First-principles data

Formula & Symmetry & Case & Method & Remark & Result & observed \\
\hline
Ge6TeSe5 & Cm & neutral Ge vacancy (site 3 of 4), 36-atom cell & PBEsol & - & average outward relaxation of the first-neighbor shell around the defect 0.062 Å; maximum host-atom displacement 0.218 Å & - \\
(100) ordered Ge$_{0.2}$Si$_{0.8}$ surface & C2/m, no. 12 & H-terminated 11.3 Å slab & MACE-MPA-0 (machine-learned potential) & - & surface formation energy with respect to the bulk and H$_2$ molecules 0.197 J/m2 & - \\
W2MoS4Se2 & P3m1 & neutral Se vacancy (site 1 of 2), 36-atom cell, from the pure elements & vdW-DF-cx & doubtful: it includes the strain energy of another functional's geometry & E$_{form}$ 2.63 eV & - \\
Cr$_2$MgSe$_4$ & Fd-3m, no. 227 & - & PBEsol & - & V/N 21.3 Å3/atom & - \\
1T-PtSSe & - & sheet, 2-layer & rev-vdW-DF2 & doubtful & conduction band minimum below the vacuum level 4.34 eV & - \\
ZnSiO$_3$ & C2/m, no. 12 & neutral silicon monovacancy (V$_\text{Si}$), supercell size: 30 atoms, reference: pure elements & SevenNet-l3i5 (machine-learned potential) & - & E$_{form}$ 12.77 eV & - \\
MoSSe & Pnma & - & r2SCAN+D3(BJ) & - & calculated lowest direct bandgap 1.499 eV & - \\
(100) t-ZrO$_2$ surface & - & 8.9 Å thick film & HSE06@PBE & - & calculated band-gap energy 4.91 eV & bulk ZrO2 (tetragonal, P42/nmc): band gap = 5.8 eV \\
(11-20) Al$_2$CTe surface & R3m, no. 160 & 9.2 Å thick film & PBE & - & E$_{vac}$ − E$_{VBM}$ 4.44 eV & - \\
antiperovskite TlTi$_3$C & - & neutral thallium monovacancy (V$_\text{Tl}$), supercell size: 35 atoms, reference: pure elements & PET-OMAD-S (machine-learned potential) & - & E$_{form}$ 2.84 eV & - \\
(001) MoTi$_2$Si$_6$ surface & C222, no. 21 & 19.6 Å thick film & LDA & - & calculated band-gap energy 0.00 eV & - \\
(001) ScGe surface & Cmcm, no. 63 & 16.8 Å thick film & PBEsol & - & mean nearest-neighbor separation 2.653 Å; height difference between the highest and lowest nuclei in the film 15.31 Å; shortest interatomic distance 2.520 Å & - \\
(001) B1 ZnO surface & - & 10.7 Å thick film & PBE+D3(BJ) & - & conduction band minimum below the vacuum level 4.35 eV & ZnO (P63mc): electron affinity = 4.3 eV (n-type) \\
ordered Sn$_{0.2}$Si$_{0.8}$C & I-4m2, no. 119 & - & PET-OMat-S (machine-learned potential) & - & V/N 11.5 Å3/atom & - \\
(11-20) AlGa$_2$As$_3$ surface & P3m1, no. 156 & 8.0 Å thick film & PBE+D3(BJ) & doubtful: it includes the strain energy of another functional's geometry & γ$_{surf}$ 0.85 J/m2 & - \\
Zr2SiGe & P21/m & - & PBE & - & cell length a 5.364 Å; length of lattice vector b 3.858 Å; unit-cell parameter c 7.080 Å; β (conventional cell) 90.24 deg & - \\